cubic KBH4 (F-43m) by LDA → formation energy -0.48 eV/atom; vs lab value: formation enthalpy -227 kJ/mol (cubic, 298 K)
monoclinic indium gallium aluminum arsenide (InGaAlAs3) (Pm) by r2SCAN+D3(BJ) (remark: doubtful: it includes the strain energy of another functional's geometry) → formation energy -0.45 eV/atom
monoclinic MgZn5S2Se3Te (Pm) by PBEsol → formation energy -0.72 eV/atom
monoclinic Pd2TeSe3 (P2_1) by PBE (remark: doubtful: it includes the strain energy of another functional's geometry) → formation energy -0.20 eV/atom
HfSnSeS3, 2D slab by PET-MAD-S 1.6+D3(BJ) (machine-learned potential) → formation energy -1.08 eV/atom
tetragonal Bi2O2Te (I4/mmm) by PBE → formation energy -0.87 eV/atom
trigonal magnesium zinc telluride (MgZn2Te3) (P3m1) by PBEsol (remark: doubtful: it includes the strain energy of another functional's geometry) → formation energy -0.51 eV/atom
monoclinic hafnium tungsten zirconium silicide (HfW2ZrSi4) (Pm) by PET-OMat-S (machine-learned potential) → formation energy -0.39 eV/atom